When a surface Ga atom (bonded to 4 O; 1.6 Å below the adsorbate-free surface's top heavy atom) beside the adsorbed product of the step O-H* + O-GaMe2* → (O)2GaMe* + CH4 (earlier: GaMe3 binds at O-H and loses Me as CH4) on non-crystalline InGaZnO4 carrying 6.9 OH per nm² of surface (θ = 0.86 nm⁻²) is calculated with PBEsol ΔSCF on r2SCAN+rVV10 geometries (remark: its lab check passed, but had no case like this; one small patch, and a learned potential made the glass; the surface is metastable, as it has a lower form; the product may have lower forms), the Ga 2p3/2 relative binding energy (substrate line set to zero) is 0.28 eV.

When a surface Ga atom (bonded to 3 N, and to Cl of the adsorbate; 0.2 Å below the adsorbate-free surface's top heavy atom) beside reacted SiMe3Cl (split into C2H6ClSi (on Ga and N) and CH3 (on Ga)) on pristine GaN(10-10) (θ = 1.01 nm⁻²) is calculated with HSE06 ΔSCF on r2SCAN+rVV10 geometries (remark: its lab check passed, but had no case like this; other products may be lower), the Ga 2p3/2 relative binding energy (substrate line set to zero) is 0.49 eV.

We ran PBEsol ΔSCF on r2SCAN+rVV10 geometries on a surface Ga atom (bonded to 4 O, and to S of the adsorbate; 1.9 Å below the adsorbate-free surface's top heavy atom) beside the adsorbed product of the step OH* + EtSH → SEt* + H2O on OH-terminated β-Ga2O3(010) with 5.8 terminal and 5.8 bridging hydroxyls per nm² (θ = 0.73 nm⁻²) (remark: its lab check passed, but had no case like this; the product may have lower forms) and found that its Ga 2p3/2 relative binding energy (substrate line set to zero) is 0.03 eV.